First-principles data

Task: estimate the DFT (PBEsol) result for trigonal Cr6O (P-31m).
Answer: elastic stiffness c33 432.2 GPa, elastic stiffness c44 37.68 GPa, Poisson's ratio νH in the Hill approximation 0.398, longitudinal sound speed in the polycrystalline material 6.923 km s⁻¹, vt (polycrystal) 2.854 km s⁻¹ and Debye temperature from elastic constants 437.9 K

Q: What does DFT-LDA give for rhombohedral SrBi2S4 (R-3m) (fixed CaBi2S4 cell)?
A: The elastic stiffness c33 is 97.47 GPa, the elastic stiffness c44 is 57.65 GPa and the Poisson's ratio νH in the Hill approximation is 0.291.